DFT results

A (11-20) film of Ga2NAs (about 7 Å thick (on the ordered crystal's own axes), with P for the outermost As) was studied in DFT-LDA, where its computed E_g^dir equals 0.627 eV.

WZ aluminum arsenide was studied in r²SCAN, where its computed E_g^dir equals 2.296 eV. Experiment gives AlAs (zincblende, F-43m) a smallest direct gap of 3.14 eV (300 K, transmission).

Within GGA-PBEsol, the (100) surface of Te8S (C2) (11.0 Å thick film) (remark: doubtful: the k-points may have missed a band edge, or a crossing of bands) is found to have a computed E_g^dir of 0.883 eV.

The (010) surface of brookite titanium dioxide (Pbca) (13.9 Å thick film) was studied in HSE, where its computed E_g^dir equals 3.714 eV. Experiment gives bulk TiO2 (brookite, Pbca) a band gap of 3.2 eV (approximate).